compound; symmetry; functional; remark; energy of mixing from LaAlO3 and YAlO3 in the R-3c structure [meV/atom]
LaYAl2O6; R32, No. 155; HSE; doubtful: it includes the strain energy of another functional's geometry; 17.16